Task: estimate the DFT-LDA result for Au2 Cu2 In1 Sb1 in Imm2 (remark: doubtful: it includes the strain energy of another functional's geometry).
Answer: energy of mixing ΔE_mix (reference states: Cu4InSb and Au4InSb, both in space group F-43m) -18.91 meV/atom